First-principles data

compound	space group	functional	net spin moment [μ_B/atom]
Fe₃GaBi	R-3m	DFT-PBEsol	1.26